DFT results

Formula	Symmetry	Case	Functional	Electron work function [eV]
CoTa2Si2	C2/m, no. 12	(100) facet, d_slab = 8.4 Å	DFT (PBEsol)	4.4